First-principles data

cubic Cd₂Zn [Fm3̄m]
functional: r2SCAN
formation energy from the elements: 0.06 eV/atom

chalcopyrite ZnGeSb₂, Kᵢ defect
functional: the study of a defect (r2SCAN, against HSE06's band edges)
defect formation energy at mid-gap under the most favorable growth conditions: 2.61 eV
energy to form the interstitial from its elemental reservoir at a mid-gap Fermi level: 1.33 eV

rhombohedral Ba₄O₃ [R3̄m]
functional: r2SCAN+rVV10
cell volume per atom: 25.8 Å³ per atom

rhombohedral CuGeAsTe [R3m], Cuᵢ defect
functional: r2SCAN+rVV10
Cu-induced change in net cell magnetic moment (one atom added): 0.00 μ_B

La4YIrSb2 [Pnma], no spin
functional: r2SCAN
ρ: 7.36 g cm⁻³
cohesive energy: 5.07 eV/atom
D(EF): 0.754 per eV per atom

fergusonite GdTaO₄(0 1 0) surface [C2/c]
functional: band alignment (HSE06, as a correction to r2SCAN)
conduction-band discontinuity ΔEC relative to cubic SiC at the HSE06 level: 1.62 eV
HSE06 valence band offset (hole barrier) from cubic SiC: 1.89 eV
HSE06 limiting barrier height for carriers from cubic SiC at the most stable facet: 1.62 eV

monoclinic Ag₂MgSiS₄ [Pc]
functional: derived from a search for surface states (r2SCAN+rVV10)
remark: may differ on a face or cut of like energy
surface-to-bulk band gap ratio (semilocal DFT): 91 %

trigonal CoPdSb₂ [P3̄m1]
functional: r2SCAN
formation energy from the elements: -0.22 eV/atom

hexagonal CaGa₂P₂ [P6₃/mmc]
functional: HSE06
calculated E_gap: 0.76 eV

tetragonal BaC₂ [I4/mmm]
functional: r2SCAN
cell volume per atom: 23.1 Å³ per atom

hexagonal UIrAl(112̄1) surface [P6̄2m]
functional: RPBE
ΔE_H (RPBE): -0.30 eV
CO adsorption energy (RPBE): -1.516 eV
ΔE_H* − ΔE_CO* from RPBE: 1.21 eV

La5Sn2Ge [Pbam], (201) surface
functional: r2SCAN+rVV10
electron work function: 3.27 eV

AgAlTe2 [I-42d]
functional: derived from a search for surface states (r2SCAN)
remark: may differ on a face or cut of like energy
surface-to-bulk band gap ratio (semilocal DFT): 100 %

orthorhombic Mg₃₂WPt₁₆Sn₁₅ [Fmm2]
functional: r2SCAN
magnetic moment per atom: 0.06 Bohr magnetons per atom

tetragonal Co₂ZnSi(1 0 2) surface [P4/mmm]
functional: RPBE
RPBE molecular adsorption energy of H₂O: -0.07 eV

monoclinic Sr₂ErBiO₆ [P2₁/c]
functional: HSE06
remark: 4f levels left out
calculated E_gap: 3.79 eV

monoclinic Ba₂GeSe₄(1 1 2̄) surface [P2₁/m]
functional: r2SCAN+rVV10
γ_surf: 0.47 J/m²

monoclinic Pb₃SiO₅ [P2₁]
functional: DD-r2SCANH with spin-orbit coupling
offset of the lowest direct gap above the band gap computed with DD-r²SCANH: 0.11 eV

monoclinic Y₅S₇ [C2/m]
functional: r2SCAN
bulk modulus K: 82 GPa

Ta2Si2O7 [Cmc21]
functional: HSE06
calculated min. direct gap: 2.01 eV
bandgap calculated with spin–orbit coupling (SOC): 1.68 eV
ρ: 6.27 g cm⁻³
decomposition energy (negative if stable): 601 meV atom⁻¹

rhombohedral Sc₈CN₃(011̄5) surface [R3̄m]
functional: r2SCAN+rVV10
γ_surf: 1.68 J/m²

orthorhombic Ag₂SiTe₃(0 1 0) surface [Imm2]
functional: RPA, on RPBE's structures
remark: relaxed again to a volume 9% larger than its try's
RPA adsorption energy of CO: 0.03 eV

cubic Al₄Sb₃As(1 0 0) surface [P4̄3m]
functional: r2SCAN+rVV10
γ_surf: 1.02 J/m²

CaPb(BO3)2 [R-3]
functional: r2SCAN
ρ: 5.20 g cm⁻³
decomposition energy (negative if stable): -14 meV atom⁻¹
cohesive energy: 5.76 eV/atom